Simulation summary

According to DD-PBE0 on HSE06 geometries, Ge_Ga–Va_N in GaN (charge +1, spin 1/2, about C3v symmetry, nucleus: Ga with 4 N at 1.94 to 1.95 Å, 5.2 Å from the atom with the most spin) has a nuclear quadrupole coupling constant (NQCC) of gallium-69 of -1.21 MHz and a spin-up minus spin-down electron count in the atom's Voronoi cell of 0.005 electrons.
At the r²SCAN on HSE06 geometries level, Ti_Ga–O_i in beta-Ga2O3 [C2/m] (charge 0, spin 1/2, on the Ga site with 6 O at a mean 2.00 Å, about C1 symmetry, nucleus: Ga with 6 O at 1.88 to 2.14 Å, 3.35 Å from the atom with the most spin) (remark: this charge is never the stable one) shows a nuclear quadrupole coupling constant (NQCC) of gallium-69 of -19.6 MHz and a spin-up minus spin-down electron count in the atom's Voronoi cell of -0.001 electrons.